DFT results

Formula, Symmetry, Case, measured, Theory, Result
zinc-blende BP, F4̄3m, -3% equibiaxial strain in (001), "unstrained BP (zincblende, F-43m): static permittivity = 11 (300 K)", DFT-PBEsol, low-frequency dielectric constant 9.5
Mo-Ru compound MoRu₃, P6̄m2, -, -, DFT-r2SCAN, calculated bandgap energy 0.00 eV